Within rev-vdW-DF2, Co/Si-terminated CoSi2(110) with adsorbed CH3CH(CH2)NCHCNC(CH3)CH3 is found to have a nearest surface Si distance from adsorbate C of 1.91 Å, a nearest surface Si distance from adsorbate N of 1.83 Å, a nearest surface Co distance from adsorbate N of 1.96 Å, a maximum C-C bond length within the adsorbate of 1.55 Å and a maximum C–N bond distance in the adsorbate of 1.52 Å.